Calculated properties

hybrid DFT (HSE06) predicts that a defect pair of a hydrogen interstitial defect and a substitutional magnesium dopant (H_i–Mg_C) in C (Fd-3m) (charge 0, spin 1/2, about Cs symmetry, nucleus: C with 4 C at 1.50 to 1.55 Å, 2.33 Å from the atom with the most spin, mean of 2 alike) has an A(¹³C) principal value (smallest in magnitude) of 10.8 MHz, a ¹³C hyperfine tensor eigenvalue with the second-largest absolute value of 11.1 MHz, a largest-magnitude principal component of the carbon-13 HFC tensor of 19.2 MHz and a core-polarization contribution to the ¹³C isotropic hyperfine coupling constant of -2.56 MHz.
DD-r²SCAN gives a defect pair of a substitutional platinum dopant and a substitutional bismuth dopant (Pt_Si–Bi_Si) in c-Si (in its lowest form at each charge) (remark: the spin is unsure) a P_min (q = 0), lowest principal value of the elastic dipole tensor Pij (P > 0 for expansion) of 0.8 eV, a middle principal value of the elastic dipole tensor Pij at q = 0 (positive = expands the crystal) of 8.2 eV and a largest eigenvalue of the defect force-dipole tensor at charge 0 (positive when the defect expands the lattice) of 17.2 eV.
optB86b-vdW on r²SCAN geometries predicts that a palladium substitutional on nitrogen (Pd_N) in HfN (Fm-3m) (rich limits set by the pure elements or spontaneous vacancies, ignoring other compounds) (remark: not checked against measurements) has a solution energy of Pd under Hf-rich conditions, relative to bulk Pd of 3.00 eV and a solution energy of Pd under N-rich conditions, relative to bulk Pd of 4.66 eV.
r²SCAN+rVV10 predicts that the reaction Ta(NMe2)5 → Ta(NMe2)4* + NMe2* (dissociative adsorption) on bare Rh(111) facet (0.99 nm² cell) (remark: crowded by its periodic images; r2SCAN+rVV10's magnetism here may be an artefact) has a TS bond length of the Ta–N bond that is cleaved of 2.93 Å and a νi(TS), lower bound of 30 1/cm.
rev-vdW-DF2 with HSE06 band edges gives Pd on Zn's site in MgZnO2 (Pmc21) (an ordered alloy, with the pure elements as reservoirs) (remark: not checked against measurements) a midgap formation energy of 4.44 eV and a defect charge state q (EF at midgap) of 0.00 e.
PBEsol + Kubo-Greenwood gives W randomly substituted for Zr in ZrN (Fm-3m) (12.0 per 100 lattice sites, or 24% of the Zr sites, atoms at rest, averaged over directions) a residual (zero-temperature) resistivity of 98.8 uOhm cm and a specific residual resistivity of the defects ρ0/c of 8.2 μΩ cm per % of sites.
transition-state theory on ωB97M(2)//PBE0-D3(BJ) predicts that the gas-phase reaction Zr(OtBu)4 + H2O → Zr(OH)(OtBu)3 + tBuOH (remark: not checked against measurements; the saddle lies below the separated products; the reactants first form a complex; the barrier from the reactants' complex may be much higher) has a log10(k′/s⁻¹), with k′ the pseudo-first-order rate constant at 100 Pa co-reactant and 200 °C of 0.6, a log10(k′/s⁻¹), with k′ the pseudo-first-order rate constant at 100 Pa co-reactant and 300 °C of 0.6 and a log10(k′/s⁻¹), with k′ the pseudo-first-order rate constant at 100 Pa co-reactant and 400 °C of 0.5.
r²SCAN+rVV10 gives one NH3 molecule in glassy GeSe2 (remark: not checked against measurements; a learned potential made the glass; in some cells a lower path may be missing, or the top is approximate, as no saddle converged, or one of the path's saddles is unconfirmed, so the barrier may be too low) a median permeation activation energy EP (5 cells, maximum along the most favorable pathway through the glass, measured from the free gas) of 0.25 eV and a permeation barrier including zero-point energy, from the gas phase to the top of the easiest path through the glass (median over 5 cells) of 0.32 eV.
DFT (r2SCAN) predicts that an O atom (bonded to 3 In and 1 Ga; 2.58 Å from the defect) at interstitial H (charge -1; as a hydroxyl; nearest metals In at 2.5 Å, In at 2.6 Å, In at 2.7 Å, Ga at 2.8 Å and Ga at 3.1 Å) in amorphous indium-gallium oxide (2:1 In:Ga) (remark: such values missed their lab check; a learned potential made the glass; metals trap two of the electrons, and in HSE06 such forms are almost never as stable as charge +1; includes a lasting rearrangement of the glass) has an electric quadrupole coupling constant C_Q of the O-17 nucleus of -1.69 MHz and an asymmetry parameter η of the electric field gradient tensor of 0.88.
r²SCAN-D4//ωB97X-D3(BJ) predicts that the gas-phase oxidative addition IrCp(CO) + HBr → IrHCpBr(CO) (remark: the same calculation in ωB97M-V missed its lab check on transition metals' reaction enthalpies; strong spin-orbit coupling is left out) has a 298 K reaction enthalpy of -254.6 kJ mol⁻¹.
hybrid DFT (HSE06) gives a gold interstitial defect (Au_i) in zinc blende GaP (F-43m) (remark: a lower state may be missing; a further charge may be stable; this method missed its lab check) a maximum stable charge state, q_max of 1 e and a q_min (lowest stable charge state) of -1 e.
r²SCAN on HSE06 geometries predicts that a defect pair of a nitrogen substitutional on oxygen and a gallium substitutional on zirconium (N_O–Ga_Zr) in monoclinic ZrO2 (charge -1, spin 1/2, on the O site with 3 Zr at a mean 2.09 Å, about C1 symmetry, nucleus: N with 1 Ga at 1.98 Å and 2 Zr at 2.20 to 2.21 Å, part of the defect and with the most spin) (remark: this charge is never the stable one) has a ¹⁴N nuclear quadrupole coupling constant of 5.67 MHz and a local spin population from Voronoi analysis of 0.880 electrons.
G0W0@ωB97X-D3(BJ)//ωB97X-D3(BJ) gives gaseous Mo(dmae)2 (name: bis(2-dimethylaminoethoxo)molybdenum) (remark: not checked against measurements; a ground state's spin is unsure) a binding energy of occupied level 13, counted from the highest, with levels of like energy grouped of 11.1 eV, a binding energy of occupied level 14, counted from the highest, with levels of like energy grouped of 12.4 eV, a binding energy of occupied level 15, counted from the highest, with levels of like energy grouped of 12.6 eV, a binding energy of occupied level 16, counted from the highest, with levels of like energy grouped of 12.8 eV, a binding energy of occupied level 17, counted from the highest, with levels of like energy grouped of 12.8 eV and a binding energy of occupied level 18, counted from the highest, with levels of like energy grouped of 13.2 eV.
DFT (r2SCAN) predicts that an O atom (bonded to 3 Ga; 3.61 Å from the defect) at an O vacancy holding two H (charge +2; as one H on metal and a hydroxyl; the missing O was bonded to 1 In, 1 Ga and 2 Zn; nearest metals Zn at 1.9 Å, Zn at 2.0 Å, Ga at 2.2 Å, In at 2.4 Å and Ga at 3.5 Å) in amorphous In-Ga-Zn-O (In:Ga:Zn = 1:4:1) (remark: not checked against measurements; a learned potential made the glass; the structure isn't a minimum in HSE06; without the cell's charged background, about 0.2 eV higher per unit of positive charge; with the core hole its sign may differ) has an initial-state ΔBE(O 1s) vs. the O mean in the defect-free film of 0.03 eV and an O 1s BE shift (initial state only, same atom, defective minus pristine) of 0.03 eV.
TASK predicts that an N dangling bond (backed by two Al and one Ga) with added F near the interface of SiO2 on the polar faces of Al0.25Ga0.75N (1.0 Å into the Al0.25Ga0.75N from interface 2, the N face, (000-1), of Al0.25Ga0.75N against SiO2) (remark: one site in one model; shallow levels aren't counted; a lower structure may be missing; the passivant doesn't stay bonded at the defect; the defect moves or rebonds away from this site) has a charge state with minimum formation energy at the Al0.25Ga0.75N VBM of 0.00 e and a q(EF = E_CBM), Al0.25Ga0.75N of -2 e.
DFT (r2SCAN) predicts that a defect pair of a silicon antisite on the carbon site and a chlorine substitutional on carbon (Si_C–Cl_C) in 4H-SiC (4H polytype, charge +2, Cs symmetry, atom: the defect's Si, with 4 Si as neighbours) has a highest local vibrational mode (LVM) frequency with only this atom allowed to move of 557 1/cm, an Einstein wavenumber along the intermediate principal axis (all other atoms fixed) of 534 1/cm and a single-atom vibrational frequency in the softest direction with all other atoms frozen of 474 1/cm.
r²SCAN+rVV10 predicts that the reaction O-H* + InMe3 → O-InMe2* + CH4 (first ligand exchange) on amorphous HfO2 with 6.7 OH per nm² (1.19 nm² cell) (remark: this method missed its lab check on barriers; one patch of a glass that a learned potential made) has an intrinsic activation energy (adsorbed state to transition state) of 0.45 eV, a transition state energy ETS referenced to the non-interacting reactants of -0.72 eV and a backward activation energy from the adsorbed product complex of 1.56 eV.
HSE06 + transition-state theory with r²SCAN prefactors predicts that substitutional Cl at the O site in a-InGaZnO with In:Ga:Zn = 3:2:1 (mean over sites) (remark: a learned potential made the glass; not checked against measurements; a lower hop is often missed; one hop doesn't show how mobile it is) has a log₁₀(k/s⁻¹) for the lowest-barrier Cl hop to another site, q = +1, 100 °C of -10.7, a log₁₀(k/s⁻¹) for the lowest-barrier Cl hop to another site, q = +1, 250 °C of -3.8 and a log₁₀(k/s⁻¹) for the lowest-barrier Cl hop to another site, q = +1, 400 °C of 0.0.
HSE06 on r²SCAN geometries predicts that an O atom (bonded to 3 Ga; 3.93 Å from the defect) at an O vacancy holding one H (charge -1; as H on metal; the missing O was bonded to 1 Ga and 2 Zn; nearest metals Zn at 1.2 Å, Zn at 1.8 Å, Ga at 1.9 Å, Zn at 3.3 Å and Ga at 3.8 Å) in low-density non-crystalline InGaZnO4 (mass density 5.53 g/cm³) (remark: such values missed their lab check; a learned potential made the glass; it may ionize in a larger cell; metals trap two of the electrons, and in HSE06 such forms are almost never as stable as charge +1) has an electric quadrupole coupling constant C_Q of the O-17 nucleus of 4.25 MHz.
ωB97M-V/SMD//B3LYP-D4 gives the fourth transition state in the aqueous cleavage of the Si-N bond of Si(NH2)3-NHSi(OH)3 (a cluster model of silicon nitride) by HF with H3O⁺ (3 further explicit waters, etchant at 1 mol/L, its parts already together, associative path; at this point: 2 H transfers) a Wiberg bond order between the central Si and the leaving N of 0.68, an IAO net charge q(Si) of the central atom of 1.78 e and an IAO charge q(N) of the leaving atom of -1.22 e.
PBEsol on HSE06 geometries predicts that a defect pair of a zinc substitutional on aluminum and an yttrium substitutional on aluminum (Zn_Al–Y_Al) in wurtzite AlN (charge +1, spin 1, about C1 symmetry, nucleus: Zn with 4 N at 1.93 to 2.19 Å, part of the defect, 1.96 Å from the atom with the most spin) (remark: the isotropic part lacks core polarization) has an a_iso(⁶⁷Zn) of -20.2 MHz and a b(⁶⁷Zn) (hyperfine convention A∥ = a + 2b) of 1.67 MHz.
r²SCAN+rVV10 on rescaled rev-vdW-DF2 geometries predicts that interstitial N in the Mo(111) subsurface (the most weakly bound atom of an adsorbed layer of 9.7 N atoms/nm² (5 per cell), with the others left on the surface, most stable site 2.15 to 4.3 Å deep) (remark: the same calculation in rev-vdW-DF2 missed its lab check on pure metals; the layer reconstructs the surface, and other reconstructions may be lower) has an E − E(N on surface) of 1.18 eV.
TASK predicts that an O vacancy with 2 N in place of 2 O beside it near the interface of orthorhombic Hf0.5Zr0.5O2(100) on amorphous SiO2 (0.3 Å into the orthorhombic Hf0.5Zr0.5O2 from interface 1) (remark: one site in one model; shallow levels aren't counted; the defect moves or rebonds away from this site; includes a wider rearrangement of the stack; a more oxidized form may be more stable) has a stable charge state (EF at VBM of orthorhombic Hf0.5Zr0.5O2) of 6 e and a favoured charge state with the Fermi level at the conduction band edge of orthorhombic Hf0.5Zr0.5O2 of -2 e.
PBEsol ΔSCF on r²SCAN+rVV10 geometries predicts that a C atom (in a molecule with no bond to the surface; bonded to 2 H, C and Si) of intact adsorbed (3-aminopropyl)triethoxysilane on α-Al2O3 (0001) (hydroxylated, bridging OH: 15.3 nm⁻²) (coverage 0.73 per nm²) (remark: not checked against measurements) has a core-level C 1s binding-energy shift (relative to C bonded to 2 H, C and Si in gaseous APTES) of -0.51 eV.